- tetragonal TeO2(110)/trigonal HfSe2(0001) heterojunction: r²SCAN+rVV10 with HSE06 band edges valence band lineup (TeO2 measured from HfSe2) -0.336 eV, conduction band lineup (TeO2 measured from HfSe2) 2.79 eV
- Fm-3m PbS(100) on Fd-3m Si(110), fit 2: r²SCAN+rVV10 with HSE06 band edges valence band lineup (PbS measured from Si) 0.125 eV, conduction band lineup (PbS measured from Si) -0.547 eV
- rhombohedral RbTmS2(10-14)/rhombohedral ZnSnF6(01-12) heterojunction: r²SCAN+rVV10 with HSE06 band edges (remark: 4f levels left out) valence band lineup (RbTmS2 measured from ZnSnF6) 5.35 eV, conduction band lineup (RbTmS2 measured from ZnSnF6) 2.20 eV
- P-3m1 BaMg2P2(10-11) on Fm-3m GeTe(100): r²SCAN+rVV10 with HSE06 band edges valence band lineup (BaMg2P2 measured from GeTe) -0.976 eV, conduction band lineup (BaMg2P2 measured from GeTe) 0.499 eV